DFT results

At the r2SCAN meta-GGA level, rhombohedral CrHfN2 [#166] shows a states at the Fermi level per eV per atom of its element (Cr 3d) of 0.50, a states at the Fermi level per eV per atom of its element (Hf 5d) of 0.24 and a states at the Fermi level per eV per atom of its element (N 2p) of 0.057. According to r2SCAN meta-GGA, orthorhombic Au6ZnIn [#69] has a states at the Fermi level per eV per atom of its element (Au 5d) of 0.094, a states at the Fermi level per eV per atom of its element (Zn 3d) of 0.007, a states at the Fermi level per eV per atom of its element (In 5s) of 0.17 and a states at the Fermi level per eV per atom of its element (In 5p) of 0.41. According to r2SCAN meta-GGA, Ca3In2Si4 [C2/m] has a states at the Fermi level per eV per atom of its element (Ca 3d) of 0.14, a states at the Fermi level per eV per atom of its element (In 5s) of 0.050, a states at the Fermi level per eV per atom of its element (In 5p) of 0.062 and a states at the Fermi level per eV per atom of its element (Si 3p) of 0.17. According to r2SCAN meta-GGA, Au3InGaSn [P21/m] has a states at the Fermi level per eV per atom of its element (Sn 5p) of 0.39. At the r2SCAN meta-GGA level, orthorhombic Ca2PtCu [#38] shows a states at the Fermi level per eV per atom of its element (Ca 3d) of 0.24, a states at the Fermi level per eV per atom of its element (Pt 5d) of 0.12 and a states at the Fermi level per eV per atom of its element (Cu 3d) of 0.043. According to r2SCAN meta-GGA, tetragonal Sc3CrPd12 [#123] has a states at the Fermi level per eV per atom of its element (Sc 3d) of 0.36, a states at the Fermi level per eV per atom of its element (Cr 3d) of 1.39 and a states at the Fermi level per eV per atom of its element (Pd 4d) of 0.58. According to r2SCAN meta-GGA, monoclinic NiPt [#8] has a states at the Fermi level per eV per atom of its element (Ni 3d) of 0.82 and a states at the Fermi level per eV per atom of its element (Pt 5d) of 0.52. At the r2SCAN meta-GGA level, monoclinic ZrCu3Zn [#11] shows a states at the Fermi level per eV per atom of its element (Zr 4d) of 1.20, a states at the Fermi level per eV per atom of its element (Cu 3d) of 0.11 and a states at the Fermi level per eV per atom of its element (Zn 3d) of 0.008. According to r2SCAN meta-GGA, tetragonal SrAg2InS4 [#121] has a states at the Fermi level per eV per atom of its element (Ag 4d) of 0.27, a states at the Fermi level per eV per atom of its element (Sr 4d) of 0.045, a states at the Fermi level per eV per atom of its element (In 5s) of 0.008, a states at the Fermi level per eV per atom of its element (In 5p) of 0.034 and a states at the Fermi level per eV per atom of its element (S 3p) of 0.33. According to r2SCAN+rVV10, monoclinic La2Y3ScTe6 [#12] has a states at the Fermi level per eV per atom of its element (La 5d) of 0.89, a states at the Fermi level per eV per atom of its element (La 4f) of 0.24, a states at the Fermi level per eV per atom of its element (Y 4d) of 0.89, a states at the Fermi level per eV per atom of its element (Sc 3d) of 1.75, a states at the Fermi level per eV per atom of its element (Te 5s) of 0.008 and a states at the Fermi level per eV per atom of its element (Te 5p) of 0.077. According to r2SCAN meta-GGA, La2Mo2C3 [P21/c] has a states at the Fermi level per eV per atom of its element (La 5d) of 0.40, a states at the Fermi level per eV per atom of its element (La 4f) of 0.089, a states at the Fermi level per eV per atom of its element (Mo 4d) of 0.67 and a states at the Fermi level per eV per atom of its element (C 2p) of 0.12. According to r2SCAN meta-GGA, tetragonal La2Rh3IrGa4 [#115] has a states at the Fermi level per eV per atom of its element (La 5d) of 0.50, a states at the Fermi level per eV per atom of its element (La 4f) of 0.068, a states at the Fermi level per eV per atom of its element (Rh 4d) of 0.39, a states at the Fermi level per eV per atom of its element (Ir 5d) of 0.19, a states at the Fermi level per eV per atom of its element (Ga 4s) of 0.053 and a states at the Fermi level per eV per atom of its element (Ga 4p) of 0.34. According to r2SCAN+U, monoclinic Sr3CeTi4O12 [#6] has a states at the Fermi level per eV per atom of its element (Sr 4d) of 0.016, a states at the Fermi level per eV per atom of its element (Ce 5d) of 0.029, a states at the Fermi level per eV per atom of its element (Ce 4f) of 0.028, a states at the Fermi level per eV per atom of its element (Ti 3d) of 0.67 and a states at the Fermi level per eV per atom of its element (O 2p) of 0.017. According to r2SCAN meta-GGA, orthorhombic HfRhAu2 [#59] has a states at the Fermi level per eV per atom of its element (Hf 5d) of 0.61, a states at the Fermi level per eV per atom of its element (Rh 4d) of 0.58 and a states at the Fermi level per eV per atom of its element (Au 5d) of 0.077. According to r2SCAN meta-GGA, orthorhombic Y6Mn2Ga [#71] has a states at the Fermi level per eV per atom of its element (Y 4d) of 0.78, a states at the Fermi level per eV per atom of its element (Mn 3d) of 0.56, a states at the Fermi level per eV per atom of its element (Ga 4s) of 0.017 and a states at the Fermi level per eV per atom of its element (Ga 4p) of 0.29. According to r2SCAN meta-GGA, trigonal Ag7Au2 [#162] has a states at the Fermi level per eV per atom of its element (Ag 4d) of 0.038 and a states at the Fermi level per eV per atom of its element (Au 5d) of 0.074.